DFT results

S4 Si1 Zr3 (R-3m) by r²SCAN => bulk modulus 30 GPa
Sb6 Sn5 (R-3m) by GGA-PBEsol => heat of formation 0.0 eV atom⁻¹
rutile zinc difluoride (P4$_{2}$/mnm) by evGW0 => calculated electronic band gap 8.7 eV [experimental value: band gap 7.0 eV]
Mg1 O2 V1 (R-3m) by HSE => net spin moment 0.0 Bohr magnetons per atom
As2 Ba1 Sn1 (I4/mcm) by r²SCANh => volume 29 Å^3/atom
B1 Ba1 Be1 Li1 O4 (P31c) by r²SCAN => bulk modulus 101 GPa
Sc1 Si2 Y2 (Pnma) by r²SCAN => shear modulus G 43 GPa, E-modulus 109 GPa
Ca4 Mg5 O4 Rh2 (I4/mmm) by r²SCAN+rVV10 => surface energy of the most stable facet and termination 0.49 J/m^2, work function of the most stable termination of the lowest-energy surface 3.37 eV
Cs1 Pr1 S2 (P6$_{3}$/mmc) by HSEsol => heat of formation -2.0 eV atom⁻¹
Co1 Pr1 Sn2 (P2$_{1}$/m), (101) surface by r²SCAN (remark: on (101), N next to Pr, H to Co and Pr) => r²SCAN co-adsorption energy of adjacent NH$_{3}$ fragments -1.16 eV
potarite (PdHg) (P4/mmm) by r²SCAN => net spin moment 0.0 Bohr magnetons per atom
cadmium selenide (CdSe) (Fm-3m) by HSE => calculated E$_{g}$^dir 1.80 eV, mass per unit volume 6.92 g/cc, decomposition energy (negative if stable) 154 meV atom⁻¹ [experimental value: CdSe (P63mc): band gap 1.74 eV (300 K), density 5.66 g/cm³]
Pb2CdS2F2 (P42/nmc), (103) surface by r²SCAN => specific surface energy 0.4 J/m^2
Be1 Pt1 Zr1 (Pnma) by r²SCAN => mass per unit volume 10.82 g/cc, cohesive energy E$_{c}$ 5.97 eV atom⁻¹, density of states at the Fermi level 0.525 per eV per atom
sodium ditungstate (Na$_{2}$W$_{2}$O$_{7}$) (Cmce), (001) surface by r²SCAN => specific surface energy 0.5 J/m^2
Ta4VC5 (I4/m) by revTPSS => heat of formation -0.6 eV atom⁻¹